Computed values

When a surface O atom (bonded to Si, and to Si of the adsorbate; 0.4 Å below the adsorbate-free surface's top heavy atom) beside the adsorbed product of the step O-Si(OEt)3* + H2O → O-Si(OH)(OEt)2* + EtOH (earlier: Si(OEt)4 binds at O-H and loses OEt as EtOH) on SiO₂ (amorphous, 4.1 surface OH per nm²) (adsorbate coverage of 0.69 per nm²) is calculated with HSE06 ΔSCF on r2SCAN+rVV10 geometries (remark: its lab check passed, but had no case like this; one small patch, and a learned potential made the glass; the surface is metastable, as it has a lower form; the product may have lower forms), the core-level O 1s binding energy (from the vacuum level of the adsorbate-free surface, calibrated to one measured line) is 537.95 eV and the core-level O 1s binding-energy shift (relative to the substrate's own line) is -0.22 eV.